Computed values

vapor-phase ligand metathesis of IrF$_{6}$ with SiH$_{2}$Cl$_{2}$ giving IrClF$_{5}$ and SiH$_{2}$ClF by ωB97X-D3(BJ) → entropy of reaction at 298 K and 1 bar 20.7 J/(mol K), zero-point energy correction to the reaction enthalpy -0.3 kJ mol⁻¹
non-crystalline In-Zn oxide of metal composition In:Zn = 5:1, In atom (bonded to 6 O; 3.60 Å from the defect) at an O vacancy holding one H (charge +1; as H on metal; the missing O was bonded to 3 In and 1 Zn; nearest metals In at 2.0 Å, Zn at 2.5 Å, In at 2.6 Å, In at 2.8 Å and In at 3.0 Å) by r2SCAN meta-GGA (remark: such values missed their lab check, which had only other elements; a learned potential made the glass; the sign means little, as η is near 1) → ¹¹⁵In quadrupolar coupling constant C_Q -202 MHz, asymmetry parameter η of the electric field gradient tensor 0.92
monolayer GaS on a polar monolayer of CuInP2S6, √3×√3 on 1×1 cells, rotated by 30°, the polar layer strained to fit, the polar layer's dipole towards GaS, which lies on its side with the Cu by rev-vdW-DF2 with spin-orbit coupling (remark: not checked against measurements) → calculated band gap 1.48 eV
the gas-phase ion-pair formation e⁻ + NiH(dmap) → NiH⁻ + dmap⁺ (rearranged) + e⁻, dmap: 1-dimethylamino-2-propoxo by PBE0-D3(BJ)//ωB97X-D3(BJ) (remark: not checked against measurements; a ground state's spin is unsure) → thermochemical threshold at 0 K 8.04 eV
[Co(H$_{2}$O)$_{6}$]²⁺ + CH$_{2}$N$_{5}$⁻ = [Co(CH$_{2}$N$_{5}$)(H$_{2}$O)$_{5}$]⁺ + H$_{2}$O (aqueous), ligand, in any protonation state: 5-aminotetrazolate by LC-ωPBE-D3(BJ)/SMD//B3LYP-D4 with no outer waters (remark: the same calculation in ωB97M-V/SMD missed its lab check; the method's mean absolute error on like measurements is 8.8 log units) → base-10 logarithm of the binding constant K at 25 °C 6.2
reaction BC* → B* + C* on Si-terminated tetragonal MoSi2(112) by r2SCAN+rVV10//rev-vdW-DF2 (remark: not checked against measurements; the surface itself rearranges; an adsorbed atom has sunk below the surface) → ΔE$_{rxn}$ (species adsorbed separately) 0.95 eV
Mo (Im$\bar{3}$m, cubic), under (112)[$\bar{1}$$\bar{1}$1] shear, all other stress components relaxed by r2SCAN meta-GGA → elastic strain energy per atom at a shear strain of 19.2% 209.2 meV/atom, elastic strain energy per atom at a shear strain of 21% 237.8 meV/atom
Re2 cluster on W(110), best structure from the search, no reaction with the substrate by DFT (PBEsol) (remark: the same calculation in r2SCAN+rVV10 missed its lab check) → energy gain per atom on clustering of isolated adatoms (positive if clustering is favourable) -0.02 eV, energy required to detach a single atom from the cluster onto the bare surface as an isolated adatom -0.04 eV, ΔE per atom relative to bulk metal 1.18 eV, E$_{bind}$ per atom, free-atom reference (positive = stable) 7.60 eV